Computed values

PdAuAg<sub>4</sub> in C2/m, No. 12, neutral silver vacancy (next to 7 Ag, 2 Au and 3 Pd), 36-atom supercell, elemental reference states / LDA (remark: doubtful: it includes the strain energy of another functional's geometry) / formation energy: 1.60 eV
ordered Ba<sub>0.5</sub>Ca<sub>0.5</sub>TaO<sub>3</sub> in P4/mmm, No. 123, neutral oxygen vacancy (2-fold site), 30-atom supercell, elemental reference states / SevenNet-l3i5 (machine-learned potential) (remark: doubtful: a label or description may not fit the structure that was computed) / formation energy: 4.52 eV
Mg2Rh3In in Cmmm, neutral In vacancy, 54-atom cell, from the pure elements / r2SCAN+rVV10 (remark: doubtful: it includes the strain energy of another functional's geometry) / formation energy: 4.23 eV
In6NP3As2 in Cm, neutral P vacancy (site 2 of 3), 36-atom cell, from the pure elements / PET-OMat-S (machine-learned potential) / formation energy: 1.68 eV
Mg<sub>2</sub>CoZn<sub>3</sub> in R-3m, No. 166, neutral magnesium-on-cobalt antisite defect, 24-atom supercell, elemental reference states / r2SCAN (remark: doubtful) / formation energy: 0.23 eV
ordered Hf<sub>0.5</sub>Ti<sub>3.5</sub>CN in Pmm2, No. 25, neutral titanium vacancy (site 2 of 5), 36-atom supercell, elemental reference states / PET-OMat-S (machine-learned potential) / formation energy: 3.74 eV
Sc<sub>2</sub>Cr<sub>2</sub>CSi<sub>2</sub> in C2/m, No. 12, neutral chromium-on-scandium antisite defect, 28-atom supercell, elemental reference states / PBEsol / formation energy: 3.11 eV
SrZnSi in P6<sub>3</sub>/mmc, No. 194, neutral carbon interstitial, 24-atom supercell, elemental reference states / SevenNet-0 (machine-learned potential) / formation energy: 2.13 eV